Within PBEsol, diffusion of the interstitial H along the Σ3 (112)[1-10] symmetric tilt grain boundary in CsCl-type RhAl (remark: not checked against measurements) is found to have a segregation energy referenced to the identical defect in bulk RhAl (negative values favor segregation) of -0.97 eV.